{"compound": "4H-silicon carbide", "system": "V_Si-H_i associate, 4H polytype, charge -3, Cs symmetry, atom: the defect's H, with 1 C as neighbours", "method": "DFT-r2SCAN", "remark": "further local modes may be missing", "highest single-atom vibrational wavenumber with all other atoms frozen [cm⁻¹]": 2828, "middle principal Einstein frequency of the atom with the rest of the lattice held fixed [cm⁻¹]": 958, "single-atom vibrational frequency in the softest direction with all other atoms frozen [cm⁻¹]": 945}